Calculated properties

Compound	Symmetry	experiment	Functional	Modulus of rigidity [GPa]	Elastic modulus [GPa]	Lateral contraction ratio ν	Theoretical density [g/cm³]	Inverse volume compressibility [GPa]	Universal anisotropy index (5G_V/GR + KV/KR − 6)
AgTe3	Im-3m	-	r2SCAN+rVV10	23.5	62.4	0.33	7.27	59.8	2.2
BiNbO4 (bismuth niobate)	Pnna, no. 52	BiNbO4 (phase not stated): density = 7.297 g/cm³ (from XRD lattice parameters)	r²SCAN	34.8	92.2	0.33	7.24	88.3	0.91
Ga2Ir2Ba2B	C2/m, no. 12	-	r²SCAN	24.0	61.1	0.27	8.03	40.6	1.2
GaIrMg2Sr	P4/mmm, no. 123	-	r²SCAN	25.7	67.8	0.32	5.45	62.7	12
Mn2CuO5	Cc, no. 9	-	r2SCAN+U	87.3	227	0.30	5.45	187	0.36
CrAl3O6	R3, no. 146	-	r2SCAN+U	152	379	0.25	4.31	250	0.13
SrBa2Sb2	P-3m1, no. 164	-	r2SCAN+rVV10	12.6	33.1	0.31	4.76	29.5	1.0
AuTi4N2S	P-6m2	-	r²SCAN	91.9	238	0.29	7.31	190	0.02
In6Ba8O17	C2/m, no. 12	-	r²SCAN	36.9	97.0	0.31	6.22	82.8	0.50
RhNi3Zr2Si4	P-4m2, no. 115	-	r²SCAN	85.0	222	0.31	6.85	190	0.30
Al8Cr4Sm	I4/mmm, no. 139	-	r²SCAN	85.4	198	0.16	4.47	96.5	0.07
Ag3Sr4Ge	Pmm2, no. 25	-	r²SCAN	15.8	40.8	0.29	4.97	31.7	0.26